Computed values

the Boltzmann equation for a metal (r2SCAN, scaled by Ziman's formula, with PBEsol's spin-orbit correction) run on kotulskite (PdTe) finished: phonon-limited resistivity at 77 K from the Ziman formula (r2SCAN, including any spin-orbit correction) = 7.32 uOhm cm
DFT-r2SCAN run on rhombohedral La₃MgS₄ (R3̄m, No. 166) finished: cell volume per atom = 23.6 Å^3/atom